Computed values

When Al(111) with W in a quarter of its top layer is calculated with RPBE (remark: the added element's arrangement is assumed), the E_vac − EF is 4.03 eV.
When the crystal surface cut parallel to the (5 1̄ 1) plane of platinum (Pt) [Fm3̄m] (stepped surface with (100) terraces, unreconstructed) is calculated with r2SCAN+rVV10 on rescaled PBEsol geometries (remark: not checked against measurements), the E_vac − EF is 5.69 eV.
We ran DFT-r2SCAN on cleavage through a sheet of S on N sites in the (100) plane of TiN [Fm-3m] (2.79 S per nm² or 1 per 4 primitive cells of the plane, neutral cell, cut between atomic planes 2.12 Å apart, with Ti and N outermost on both sides, with S on the relaxed surface after cleaving) and found that its E_vac − EF (of the face with S) is 3.89 eV.
When (110) cleavage with Cu replacing Ni atoms at the fracture plane in nickel monoaluminide (NiAl) [Pm3̄m] (Cu sheet, 2.16 per nm² or 1 per 4 primitive cells of the plane, charge-balanced cell, cut between atomic planes 2.02 Å apart, Ni and Al outermost on either side, post-cleavage relaxed surface with Cu) is calculated with DFT-r2SCAN, the E_vac − EF (of the face with Cu) is 4.85 eV.